DFT results

crystal, space group, case, method, vacuum work function [eV]
orthorhombic Y₄CN, No. 74, (110)-oriented surface, r²SCAN+rVV10, 2.74
orthorhombic CoMnSi, No. 62, (101)-oriented surface, r²SCAN, 4.38